1. FeCuAl in P4/nmm, (100) surface, 7.3 Å film: r2SCAN work function 3.89 eV
2. BaCo2Si2, (101)-oriented slab, around 11 Å in thickness, indices relative to the ordered structure's axes, outermost Si exchanged for Ge: r2SCAN (remark: doubtful) work function 4.39 eV
3. monoclinic Sc2PdZn6 in C2/m, no. 12, (1 1 0) surface plane, slab thickness = 9.5 Å: r2SCAN work function 3.54 eV
4. hexagonal FrSnAs in P63mc, no. 186, (10-10) surface plane, slab thickness = 14.6 Å: HSE06 (remark: doubtful) work function 2.79 eV
5. orthorhombic Mg3ZrPt2 in Pmc21, no. 26, (1 1 0) surface plane, slab thickness = 11.2 Å: r2SCAN work function 3.90 eV
6. cubic RhPdZnGa in F-43m, no. 216, (1 1 0) surface plane, slab thickness = 12.7 Å: r2SCAN work function 4.83 eV
7. PtSe2, Cl substituting for Se in a sheet, 7.14% Cl: r2SCAN (remark: doubtful) work function 4.63 eV
8. CaPdAgSi2, (100)-oriented slab, ~10 Å thick, outermost Ag replaced by Cd: PBEsol work function 4.27 eV
9. SrAs in P-6m2, (11-20) surface, 14.4 Å film: optB88-vdW work function 2.85 eV
10. cubic YScAgZn in F-43m, no. 216, (1 1 0) surface plane, slab thickness = 9.8 Å: PBEsol work function 3.58 eV
11. tetragonal NbCu2Zn3 in P4/mmm, no. 123, (1 1 0) surface plane, slab thickness = 8.0 Å: LDA work function 4.21 eV
12. tetragonal ScHf4Zn5 in P4/mmm, no. 123, (1 0 1) surface plane, slab thickness = 9.6 Å: r2SCAN work function 3.89 eV